Calculated properties

At the PBE0-D3(BJ)/SMD//B3LYP-D4 level, the reaction in water in which H2O2 oxidizes the Si–H bond of SiH(SiH3)2–H (a molecular model of silicon) (3 more waters included explicitly, 1 mol dm⁻³ etchant, oxidation proceeds stepwise) (remark: this method missed its lab check) shows a Gibbs energy barrier at 25 °C (largest rise from the reactants or any minimum reached first) of 132.1 kJ/mol and a log10 of the Eyring rate per bond in s⁻¹ (25 °C, 1 mol/L of etchant) of -10.3.
At the ωB97M-V/C-PCM//B3LYP-D4 level, HCl-mediated Sc–O bond scission in the Sc2O3 model cluster Sc(OH)F(H2O)-OSc(OH)2(H2O) in water (extra explicit H2O: 3, etchant: 1 M and pre-associated, path: alternative to the lowest found, first step: metal binds the incoming group) (remark: this method missed its lab check; the vibrations don't confirm a saddle; the metal has fewer neighbors than in many solids, so may react far more easily than its film; the metal may hold too few waters; ωB97M-V's barriers on metals are below measured ones; forms with a further bridge, which can be much lower, were left out) shows a Gibbs energy barrier at 25 °C (largest rise from the reactants or any minimum reached first) of 69.5 kJ/mol.
At the DLPNO-CCSD(T)/CBS//B3LYP-D4 plus ωB97M-V/SMD solvation level, the aqueous cleavage of the Si-H bond of SiH(SiH3)2-H (a cluster model of silicon) by OH⁻ (1 further explicit water, etchant at 1 mol/L, associative path) (remark: this method missed its lab check; with so few waters the separated reactants lie too high, so the etchant seems too reactive) shows a Gibbs energy barrier at 25 °C (largest rise from the reactants or any minimum reached first) of 50.6 kJ/mol and a log10 of the Eyring rate per bond in s⁻¹ (25 °C, 1 mol/L of etchant) of 3.9.
According to r²SCAN-D4/SMD//B3LYP-D4, Si–N bond cleavage in Si(NHSiH3)(OSiH3)(OH)-NHSiH3 (silicon oxynitride cluster model) by H2O in aqueous solution (neat H₂O, associative path, 3 added explicit H₂O) (remark: this method missed its lab check; ωB97M-V's Si-N barriers are far below those from measured etch rates) has a Gibbs energy barrier at 25 °C (largest rise from the reactants or any minimum reached first) of 71.7 kJ/mol and a log10 of the Eyring rate per bond in s⁻¹ (25 °C, in pure water) of 0.2.